{"formula": "Al(CH3)3Br adsorbed on Mo(321)", "xc": "rev-vdW-DF2", "remark": "this method missed its lab check; some starts fell apart, so it may be short-lived", "E_f (vs. Al(s), HBr(g), CH4(g), H2(g)) [eV]": -1.53}
{"formula": "isolated B⁰–As⁰ atom pair", "case": "lowest electronic state found, relative to the separate atoms", "xc": "scalar-relativistic LDA", "remark": "not checked against measurements", "V(r = 0.8 Å) [eV]": 71.46, "V(r = 0.9 Å) [eV]": 44.65, "V(r = 1 Å) [eV]": 27.34, "V(r = 1.1 Å) [eV]": 15.67, "V(r = 1.2 Å) [eV]": 7.827, "V(r = 1.3 Å) [eV]": 2.695}
{"formula": "the reaction AlHF* → AlF* + H* on Al-terminated Al3Ti(110)", "xc": "harmonic transition-state theory on r²SCAN+rVV10//rev-vdW-DF2", "remark": "the same calculation in rev-vdW-DF2 missed its lab check on barriers", "lg(k_fwd/s⁻¹) at 200 °C": 8.9, "lg(k_fwd/s⁻¹) at 300 °C": 9.8, "lg(k_fwd/s⁻¹) at 400 °C": 10.4, "log10 kb (s⁻¹ per site, unit coverages) at 300 °C": 10.6}
{"formula": "alpha-quartz SiO2", "sg": "P3221", "case": "vacancy of Si, net spin 0 μB at charge 0 and 1 μB at charge -1, in a metastable form at charge -1", "xc": "HISS", "remark": "a lower electronic state was found; one charge is never the lowest (negative U); one vibration describes it poorly; such values missed their lab check", "SHR in charge state 0, from the geometry of charge state -1": 52, "effective phonon energy at charge 0, 0/-1 configuration coordinate [meV]": 78, "effective phonon energy at charge -1, 0/-1 configuration coordinate [meV]": 21}
{"formula": "amorphous In-Ga-Zn-O (In:Ga:Zn = 5:1:3)", "case": "In atom (neighbours O at 2.16, 2.18, 2.22, 2.23, 2.46 and 2.53 Å; H at 1.78 Å; nearest metal Zn at 2.97 Å; 1.78 Å from the defect) at interstitial H (charge -1; as H on metal; nearest metals In at 1.8 Å, In at 2.1 Å, Zn at 2.3 Å, In at 3.2 Å and In at 3.3 Å)", "xc": "DFT (r2SCAN)", "remark": "not checked against measurements; a learned potential made the glass; usually not the lowest form at this charge; includes a lasting rearrangement of the glass; without the cell's charged background, about 0.2 eV higher per unit of positive charge; with the core hole its sign may differ", "initial-state contribution to the In 1s binding energy shift from the average over In atoms in the defect-free film [eV]": -0.20, "initial-state contribution to the In 1s binding energy shift, referenced to the same atom with no defect present [eV]": -0.19}
{"formula": "o-hafnia", "sg": "Pca2_1, #29", "case": "beryllium diffusing interstitially, path: the lowest for long-range travel along one line, charge +2", "xc": "DFT (PBEsol)", "remark": "not checked against measurements", "migration energy barrier [eV]": 0.83, "migration volume (positive if pressure raises the barrier) [Å³]": -0.4, "strain derivative of the migration barrier for biaxial strain in the (001) plane (tensile positive) [meV/%]": 13, "slope of the hopping barrier versus tensile strain for uniaxial loading along [100] [meV/%]": 18}
{"formula": "F⁻ production by DEA to gas-phase PHF with PH as the neutral fragment", "xc": "B2GP-PLYP-D3(BJ)//ωB97X-D3(BJ)", "remark": "not checked against measurements", "thermochemical threshold at 0 K [eV]": 1.28}
{"formula": "pristine GaN(10-10)", "case": "ordered monolayer of the thiol C12H26S (R-SH → RS* + H*, R = dodecyl, H* on a surface anion), 4.06 molecules per nm², 2 per cell", "xc": "rev-vdW-DF2", "remark": "not checked against measurements", "energy of reaction per attached molecule starting from the unfunctionalised substrate and the gas (negative if downhill) [eV]": -3.66, "area-normalized reaction energy with respect to the uncoated substrate and the vapor (negative values favorable) [eV/nm²]": -14.8}
{"formula": "I-substituted C54-TiSi2(111) (Si-terminated, one Si → I, site depth 4.4 Å)", "case": "axes a < b < c", "xc": "BEEF-vdW on rescaled rev-vdW-DF2 geometries", "remark": "the same calculation in rev-vdW-DF2 missed its lab check on pure metals; the clean surface is partly reconstructed", "reaction energy for substituting I for Si, consuming HI(g) and yielding ½ H2(g) and Si(s) [eV]": 2.93}
{"formula": "amorphous Ga-Zn oxide (Ga:Zn = 1:5)", "case": "metal with the most spin at an O vacancy (charge +1)", "xc": "DFT (r2SCAN)", "remark": "not checked against measurements; a learned potential made the glass; this method's Ga and In couplings were 30 to 70% too small in two measured radicals; the isotropic part lacks core polarization; such forms are almost never the stable ones; some sites aren't minima in HSE06", "isotropic ⁶⁹Ga hyperfine coupling (mean over 16 sites where that is Ga) [MHz]": 1301, "isotropic ⁶⁹Ga hyperfine coupling (lowest of 16 sites where that is Ga) [MHz]": 454, "isotropic ⁶⁹Ga hyperfine coupling (highest of 16 sites where that is Ga) [MHz]": 2019, "scatter (1σ) of the isotropic ⁶⁹Ga hyperfine coupling (over 16 sites where that is Ga) [MHz]": 511}
{"formula": "a free-standing (111) film of 8 cation layers cut from cubic (fluorite, Fm-3m) CeO2", "case": "bare", "xc": "r²SCAN+rVV10", "remark": "not checked against measurements", "cation interlayer distance d_1,2, counted from the surface and averaged over the two sides of the slab [Å]": 3.111, "cation interlayer distance d_2,3, counted from the surface and averaged over the two sides of the slab [Å]": 3.137, "cation interlayer distance d_3,4, counted from the surface and averaged over the two sides of the slab [Å]": 3.136, "cation interlayer distance d_4,5, counted from the surface and averaged over the two sides of the slab [Å]": 3.136}
{"formula": "reaction W(N(CH3)2)* + H* → W* + HN(CH3)2* on Si-terminated tetragonal WSi2(112)", "xc": "r²SCAN+rVV10//rev-vdW-DF2", "remark": "this method puts whole depositions too far uphill", "surface reaction energy ΔE, each adsorbate in its own cell [eV]": 1.16}
{"formula": "reaction Al(C2H5)2(dmap)* → Al(C2H5)(dmap)* + C2H5* on Al-terminated θ-CuAl2(001)", "case": "dmap: 1-dimethylamino-2-propoxide", "xc": "rev-vdW-DF2", "remark": "this method puts whole depositions too far uphill", "surface reaction energy ΔE, each adsorbate in its own cell [eV]": -0.15}
{"formula": "corundum (aluminum oxide)", "case": "antimony replacing aluminum, net spin 0 μB at charge 0 and 1 μB at charge -1", "xc": "HISS", "remark": "this method missed its lab check", "(0/-) CTL above the VBM [eV]": 7.45, "(0/-) CTL below the CBM [eV]": 1.99}
{"formula": "MoSSe monolayer stacked on a MoSe2 monolayer in the AbA CaC configuration with its Se-Mo-S planes running upward", "case": "sites lettered from the bottom, anions in capitals, strained to a common lattice", "xc": "DFT (LDA)", "remark": "not checked against measurements", "energy relative to AbA BcB stacking [meV per unit cell]": -1.43, "interlayer separation measured between the facing planes of atoms [Å]": 3.066, "potential step (top vacuum minus bottom vacuum) [mV]": -654.6, "interlayer shear mode frequency in the rigid-layer approximation [1/cm]": 20.8, "interlayer breathing mode of rigid layers [1/cm]": 31.3}
{"formula": "amorphous MoO3 with 4.1 OH per nm² (a model of molybdenum's native oxide)", "case": "reaction H2 → H* + H*, 1.46 nm² cell, gas at 10 Pa", "xc": "transition-state theory on HSE06-D3(BJ)//r²SCAN+rVV10", "remark": "r2SCAN+rVV10 missed its lab check on barriers; one patch of a glass that a learned potential made; the product can fall back, so it assumes a further step that takes 1 s; with estimated vibrations", "log₁₀ of the net reaction rate per surface site (s⁻¹) at 150 °C, side reactions ignored": -22.8, "log₁₀ of the net reaction rate per surface site (s⁻¹) at 250 °C, side reactions ignored": -20.6, "log₁₀ of the net reaction rate per surface site (s⁻¹) at 350 °C, side reactions ignored": -19.1, "log₁₀ of the net reaction rate per surface site (s⁻¹) at 450 °C, side reactions ignored": -18.1}
{"formula": "beta-silicon nitride", "case": "defect pair of an interstitial hydrogen atom and carbon replacing silicon, net spin 0 μB at charge +1 and 1 μB at charge 0", "xc": "HSE06 + one-dimensional multiphonon theory", "remark": "one charge is never the lowest (negative U); one vibration describes it poorly; such values missed their lab check badly, and real capture can be far faster", "hole capture cross section by direct multiphonon emission at 300 K for the defect in charge state 0 [cm²]": 2.4e-21, "hole capture cross section by direct multiphonon emission at 150 K for the defect in charge state 0 [cm²]": 3.2e-21, "hole capture cross section by direct multiphonon emission at 450 K for the defect in charge state 0 [cm²]": 2.6e-21, "direct multiphonon rate coefficient for hole capture at T = 300 K into the defect with initial charge q = 0 [cm³/s]": 2.8e-14, "thermal activation energy of σp near 300 K, hole capture by the defect in charge state 0 [eV]": 0.00}
{"formula": "gas-phase reaction Al(CH3)3 + SiF(OH)(OSiH3)2 → Al(OSiF(OSiH3)2)(CH3)2 + CH4", "case": "second reactant: a molecular model of a silanol beside a fluoride; surface modeled: silica", "xc": "ωB97X-D3(BJ)", "d(H–C) of the new bond in the second product [Å]": 1.10, "Mayer bond order (MBO) of the newly formed H–C bond in the second product": 1.00}
{"formula": "Sr-deficient perovskite SrTiO3 with 1 Sr-site vacancy and 2 Sr-site Gd per 4 f.u.", "case": "lowest arrangement found, stress-free, space group Pm", "xc": "r²SCAN+rVV10", "remark": "not checked against measurements; 4f levels left out", "O-projected weight of the valence band edge": 0.95, "Ti character of the CBM": 0.93, "O character of the CBM": 0.05}
{"formula": "monoclinic β-Ga2O3 (C2/m) with 4.17% of the Ga atoms replaced by Y (1.6×10²¹ cm⁻³)", "case": "periodic array of neutral dopants, site beside 6 O, at the undoped r2SCAN lattice, site symmetry m, no spin-orbit coupling", "xc": "DFT (r2SCAN)", "remark": "not checked against measurements", "change in VBM energy due to doping, with the host atom cores as reference [eV]": -0.019, "VBM spectral weight [%]": 94, "Y contribution to the valence band maximum [%]": 0.4, "host-core-aligned shift of the conduction band minimum (CBM) with doping [eV]": 0.148, "conduction-band-edge spectral weight after doping [%]": 93, "Y character at the bottom of the conduction band [%]": 0.9}
{"formula": "Ti at the coincidence interface of Rh(111) with Si-terminated 3C-SiC(111)", "case": "one solute atom per 0.75 nm², matched at 4:3 surface cells, rotated by 30°, SiC strained by 0.7% and 0.7%", "xc": "RPBE", "remark": "the same calculation in r2SCAN missed its lab check; an idealized interface, with no sites tried inside the SiC; the conductor would break within itself first; includes a transfer of charge that parted faces wouldn't have", "free-surface minus interface segregation energy per solute atom (Rice-Wang, negative = embrittling), with the solute on the SiC fracture surface [eV]": 2.19}
{"formula": "thermal ALD of Ir on Ir(111) from Ir(CH2CHCHCH2)Cp, then O2, then NH3", "case": "doses: 10 Pa for 2 s then 100 Pa for 10 s then 100 Pa for 10 s, with 5 s purges", "xc": "a mean-field microkinetic model on rev-vdW-DF2 (worse than guessing on published processes)", "remark": "this model missed its lab check; the model has no sink for the precursor's carbon, so any that stays limits growth; no sign that the precursor is stable; rests on which adsorbates are assumed to crowd each other; the precursor may go on decomposing, so the real window may end far lower; the film may be impure; near this end, the outcome rests on a by-product's vapour pressure, which is very unsure", "upper temperature limit of the ALD window (scanned from 50 to 400 °C) [°C]": 350}
{"formula": "clean W(110)", "case": "MoCl5 adsorbed on a full inhibitor layer of butanoic acid (bound by nPrCOOH → C4H7O* + O* + ½ H2; 4.0 per nm²), less one molecule per cell,, 1.48 nm² cell, gas at 10 Pa", "xc": "transition-state theory on optB88-vdW//r²SCAN+rVV10", "remark": "not checked against measurements; with estimated vibrations", "log10(equilibrium coverage) of the molecularly adsorbed species at 400 °C, as a fraction of sites and with reactions neglected": 0.0}
{"formula": "bond scission of adsorbed NiHCl that gives NiCl* and H* on nickel (111)", "xc": "rev-vdW-DF2", "remark": "this method missed its lab check", "activation barrier relative to the adsorbed reactant [eV]": 0.23}